DFT results

Within r2SCAN, Ba2Mg2(PO4)2(SeO3) (space group P21/c) is found to have a shear modulus of 25 GPa and a Young's modulus of 63 GPa.
Within r2SCAN, tetragonal Rh₂NbAl (space group P4/mmm) is found to have a shear modulus of 114 GPa and a Young's modulus of 293 GPa.
r-TiAl₂ was studied in r2SCAN, where its shear modulus equals 90 GPa and its Young's modulus equals 215 GPa.
orthorhombic Nb₂Pt₃ (space group Immm) was studied in r2SCAN, where its shear modulus equals 109 GPa and its Young's modulus equals 285 GPa.
Within r2SCAN, Rh2SnGe (space group P21) is found to have a shear modulus of 55 GPa and a Young's modulus of 143 GPa.
Within r2SCAN, PrMgSi2 (space group I41/amd) is found to have a shear modulus of 58 GPa and a Young's modulus of 138 GPa.
RuO2 (space group P42/mnm) was studied in r2SCAN, where its shear modulus equals 109 GPa and its Young's modulus equals 288 GPa.
Within r2SCAN, orthorhombic Mn₂Ni₅Ge (space group Pbam) is found to have a shear modulus of 79 GPa and a Young's modulus of 206 GPa.
tetragonal BaMn₂Sn₂ (space group I4/mmm) was studied in r2SCAN, where its shear modulus equals 31 GPa and its Young's modulus equals 76 GPa.
tetragonal Cu₂GaAlSe₄ (space group I4̄) was studied in r2SCAN+rVV10, where its shear modulus equals 32 GPa and its Young's modulus equals 83 GPa.
NaHf3N4 (space group P63/mmc) was studied in r2SCAN, where its shear modulus equals 99 GPa and its Young's modulus equals 247 GPa.
Within r2SCAN, rhombohedral Sc₂Ni₃Ir (space group R3̄m) is found to have a shear modulus of 69 GPa and a Young's modulus of 184 GPa.